First-principles data

Q: What does rev-vdW-DF2 give for Sc₆Sb₂PS₃ [C2/m] (remark: doubtful: it includes the strain energy of another functional's geometry)?
A: The E_f is -1.6 eV/atom.

Q: What does LDA give for RbTlSn₂Cl₆ [R3] (remark: doubtful: it relaxed to a cell whose proportions differ from the given one's by over 8%)?
A: The V/N is 28 Å^3/atom.

Task: estimate the r2SCAN+D3(BJ) result for CdAlCl₄ [P-1].
Answer: V/N 27 Å^3/atom

Q: What does GGA-PBEsol give for Sc₂ZrN₂ [R-3m]?
A: The E_f is -1.7 eV/atom.

Task: estimate the HSE result for Ga₇AlAs₇P [R3m].
Answer: calculated minimum direct energy gap 1.585 eV

Task: estimate the GGA-PBEsol result for half-Heusler TiPtGe (+1.5% biaxial strain parallel to (110)).
Answer: strain energy Es 6.096 meV atom⁻¹ and average in-plane normal stress (+ tensile, − compressive) 3.939 GPa

Q: What does HSE give for Nb₃WB₄ [Cm]?
A: The E_f is -0.8 eV/atom.

Q: What does r2SCAN+D3(BJ)-ATM give for Na₄Ag₂Br₃Cl₃ [Amm2] (remark: doubtful: it includes the strain energy of another functional's geometry)?
A: The excess enthalpy over a mechanical mixture of I4/mmm Na₂AgCl₃ and I4/mmm Na₂AgBr₃ is 7.577 meV atom⁻¹.